Computed values

| compound | symmetry | theory | Voigt–Reuss–Hill shear modulus [GPa] | Hill-averaged Young's modulus [GPa] |
|---|---|---|---|---|
| SiGeO$_{4}$ | Cmmm | GGA-PBE | 154.8 | 379.2 |